Simulation summary

Task: estimate the r2SCAN result for Mg6BeSe3Te4 (R3m).
Answer: electron effective mass m* 0.22 m_e